Simulation summary

Crystal & Space group & System & Functional & Average surface stress (fxx + fyy)/2 (positive in tension) [N/m] \\
\hline
RhNdSi₃ & I4mm, tetragonal & (100) surface plane, terminated by RhNdSi3 over RhNdSi3 & DFT (r2SCAN) & 2.3 \\
Ga₂SrBaSi₂ & P3̄m1, trigonal & (011̄2) surface plane, terminated by Ga over Si & DFT (r2SCAN) & 0.6 \\